DFT results

When Hf₂PdGa intermetallic in Fm-3m is calculated with r²SCAN+SOC (remark: doubtful: it includes the strain energy of another functional's geometry), the E_f is -0.5 eV/atom.
When manganese gallium tin silicide (Mn₆GaSn₂Si₃) in Cmmm is calculated with MACE-MPA-0 (machine-learned potential), the E_f is -0.1 eV/atom.
We ran r2SCAN on Y₂Fe₂Ga intermetallic in Immm and found that its E_f is -0.1 eV/atom.
We ran PET-OMAD-S (machine-learned potential) on LaAuZn₃ intermetallic in I4mm and found that its E_f is -0.4 eV/atom.